First-principles data

1. hexagonal La2O3 (P-3m1), Ge on La's site, charge 0, spin 1/2, about C3v symmetry: HSE06 (remark: this charge is never the stable one) net spin magnetization summed over all Ge sites 0.44 electrons, net spin magnetization summed over all La sites 0.06 electrons, net spin magnetization summed over all O sites 0.51 electrons
2. rutile GeO2 (P42/mnm), Os on Ge's site, charge 0, spin 1, about D2h symmetry: PBEsol on HSE06 geometries net spin magnetization summed over all Ge sites 0.02 electrons, net spin magnetization summed over all O sites 0.68 electrons, net spin magnetization summed over all Os sites 1.30 electrons
3. zinc-blende SiGe (F-43m), Sn on Ge's site next to a vacancy of Si, an ordered alloy, charge 0, spin 1, about C3v symmetry: HSE06 (remark: the ground state is unsure; probably depends on the cell's size) net spin magnetization summed over all Ge sites 1.25 electrons, net spin magnetization summed over all Si sites 0.76 electrons, net spin magnetization summed over all Sn sites -0.02 electrons